Computed values

Formula; Case; Functional; Shortest Zn-Rh distance [Å]; Bader charge of the Zn solute [e]; Expansion normal to the boundary, relative to the clean one [Å]
Zn-decorated Σ5 (310)[001] symmetric tilt GB in face-centred cubic Rh; substitutional (Rh replaced), solute loading 1.09 atoms per nm²; r²SCAN; 2.43; 0.46; -0.01